Calculated properties

Task: estimate the r2SCAN result for ScTi2N3 [P63/mmc].
Answer: total magnetic moment per atom 0.00 μB/atom

Q: What does r2SCAN give for BaWO2F4 [Cm]?
A: The mass per unit volume is 5.96 g cm⁻³, the signed distance to the hull of all other phases (positive above) is 9 meV/atom and the cohesive energy Ec is 5.65 eV atom⁻¹.